## R-3m Bi2Se3(0001) on R-3 NiTiO3(0001)
r²SCAN+rVV10 with HSE06 band edges results
hole barrier from Bi2Se3 into NiTiO3: 0.642 eV
electron barrier from NiTiO3 into Bi2Se3: -3.30 eV

## BiOCl/MoSSe vdW heterojunction
r²SCAN+rVV10 with HSE06 band edges results
remark: this method failed a lab check: barrier for holes
hole barrier from MoSSe into BiOCl: 2.65 eV

## P21/c As2Se3(010) on Fdd2 Au2O3(110)
r²SCAN+rVV10 results
shortest interatomic distance across the interface: 1.73 Å
interface dipole: -1.02 eV

## GdNbO4(110) deposited on AlTaO4(010)
r²SCAN+rVV10 results
work of separation: 1.49 J m⁻²
shortest interatomic distance across the interface: 1.82 Å
interface dipole: -1.73 eV

## B(11-20) deposited on trigonal GeO2(01-11), coincidence cell 2
r²SCAN+rVV10 results
shortest interatomic distance across the interface: 1.39 Å
interface dipole: -0.432 eV

## baddeleyite-structured HfO2(−111)–Pd(111) interface
r²SCAN+rVV10 results
remark: this method failed a lab check: a work of adhesion's change between two substrates
work of separation: 1.30 J m⁻²
adhesion energy Wad (capped at twice the metal's surface energy): 1.30 J m⁻²
contact angle: 108 deg

## TiNiAu [I4mm, No. 107]
r2SCAN results
net spin moment: 0.0 μ_B/atom

## C2/m Nb6C5(11-1) on Pm-3m LaAlO3(110)
r²SCAN+rVV10 results
remark: this method failed a lab check: work of separation
work of separation: 2.14 J m⁻²

## 4H SiC(11-20) deposited on hexagonal CdSe(11-20)
r²SCAN+rVV10 results
work of separation: 0.977 J m⁻²
shortest interatomic distance across the interface: 2.03 Å
interface dipole: -0.0498 eV

## SnSe2/ZrS3 vdW heterojunction
r²SCAN+rVV10 with HSE06 band edges results
electron barrier from ZrS3 into SnSe2: -0.392 eV

## PbTe(100) deposited on In2O3(100)
r²SCAN+rVV10 results
shortest interatomic distance across the interface: 2.15 Å

## TaS2(0001)/Cu2HgGeS4(001) interface
r²SCAN+rVV10 with HSE06 band edges results
remark: this method failed a lab check: a barrier's change between two metals on one substrate
electron barrier height: 0.624 eV
hole barrier height: 0.460 eV

## B3 beryllium telluride
HSE06 results
theoretical direct band gap: 4.49 eV
theoretical energy gap including spin-orbit interaction: 2.38 eV
experiment: smallest direct gap 4.1 eV (zinc blende, 300 K, optical reflection), band gap 2.8 eV

## SnS2(0001) deposited on PbF4(001)
r²SCAN+rVV10 results
work of separation: 0.219 J m⁻²
shortest interatomic distance across the interface: 2.93 Å
interface dipole: -1.79 eV

## PdCu3(110) deposited on TaMoN(001)
r²SCAN+rVV10 results
work of separation: 2.10 J m⁻²
shortest interatomic distance across the interface: 2.19 Å
work function of PdCu3 minus that of TaMoN: 1.72 eV

## hexagonal BN(0001) deposited on Mg3Sb2(01-11), coincidence cell 3
r²SCAN+rVV10 with HSE06 band edges results
hole barrier from BN into Mg3Sb2: -1.50 eV
electron barrier from Mg3Sb2 into BN: 3.50 eV

## Y2MgNi16 [R3m]
r2SCAN results
crystal density: 7.98 g/cc
decomposition energy ΔEd (compound minus competing phases): 24 meV atom⁻¹
cohesive energy: 4.63 eV atom⁻¹
density of states at the Fermi level: 1.02 per eV per atom

## interface of InAs0.875P0.125 with InAs0.5P0.5, strained to InP (001)
HSE06 with spin–orbit coupling results
electron barrier from InAs0.875P0.125 into InAs0.5P0.5: 0.177 eV
hole barrier from InAs0.875P0.125 into InAs0.5P0.5: 0.210 eV
theoretical Eg(InAs0.875P0.125): 0.447 eV
theoretical Eg(InAs0.5P0.5): 0.834 eV

## Fm-3m Ni(100) on Fd-3m LaRh2(100)
r²SCAN+rVV10 results
work of separation: 3.58 J m⁻²
shortest interatomic distance across the interface: 2.45 Å
work function of Ni minus that of LaRh2: 1.16 eV

## Pnma Rb2ZnCl4(001) on P63/mmc MoTe2(0001)
r²SCAN+rVV10 results
work of separation: 0.224 J m⁻²
shortest interatomic distance across the interface: 3.57 Å
interface dipole: -0.216 eV

## Im-3m W(110) on Pm-3m BaSnO3(100)
r²SCAN+rVV10 with HSE06 band edges results
remark: this method failed a lab check: a barrier's change between two metals on one substrate
electron barrier height: -0.516 eV
hole barrier height: 3.10 eV

## PtGe(001) deposited on HfW2(100)
r²SCAN+rVV10 results
work of separation: 4.19 J m⁻²
shortest interatomic distance across the interface: 2.56 Å
work function of PtGe minus that of HfW2: 0.855 eV

## Pm-3m PbTiO3(100) on F-43m AlAs(100)
r²SCAN+rVV10 results
work of separation: 1.80 J m⁻²
shortest interatomic distance across the interface: 1.82 Å
interface dipole: -1.56 eV

## GaN–a-La0.7Al0.3O1.5 interface
r²SCAN with hybrid band edges results
remark: a learned potential made the glass; this method failed a lab check: barrier for electrons
conduction band offset (La0.7Al0.3O1.5 minus GaN): 1.71 eV